First-principles data

Formula & Space group & System & Method & Frequency ω at which the normalized cumulative κ_L of 100 nm grains reaches 50% [cm⁻¹] & Frequency ω at which the normalized cumulative κ_L of 100 nm grains reaches 90% [cm⁻¹] \\
\hline
I1 O1 Pr1 & #129 & at 300 K & r2SCAN+rVV10 & 71 & 377 \\
Ruddlesden–Popper Li₂SrTa₂O₇ & #63 & at 300 K & DFT-r2SCAN & 89 & 348 \\
Ni2 O6 Sb1 Sc1 & #146 & at 600 K & r2SCAN+U & 95 & 218 \\
double perovskite Sr₂NiMoO₆ & #87 & at 600 K & r2SCAN+U & 111 & 375 \\
Cu1 F4 Ni1 & #14 & at 300 K & r2SCAN+U & 90 & 214 \\
Al2 S2 Se1 & #109 & at 300 K & r2SCAN+rVV10 & 76 & 239 \\
Bi1 Sc1 Se3 & #160 & at 600 K & r2SCAN+rVV10 & 42 & 100 \\
Mn1 S2 Sc2 Se2 & #8 & at 600 K & DFT-r2SCAN & 62 & 201 \\
LuTa3O9 & Pnma & at 600 K & DFT-r2SCAN & 68 & 337 \\
Cr1 Cu1 S3 Sr1 & #63 & at 600 K & DFT-r2SCAN & 73 & 181 \\
ScSiSe3 & R-3 & at 300 K & r2SCAN+rVV10 & 57 & 123 \\
Co1 N2 Sr2 & #139 & at 600 K & DFT-r2SCAN & 93 & 169 \\
P2S7 & P21/c & at 300 K & r2SCAN+rVV10 & 40 & 208 \\
delta-ZnCl₂ & - & at 300 K & r2SCAN+rVV10 & 37 & 90 \\
alpha-PbO2-type MnF₂ & - & at 300 K & r2SCAN+U & 76 & 235 \\
Ba2YOsO6 & Fm-3m & at 600 K & DFT-r2SCAN & 100 & 275 \\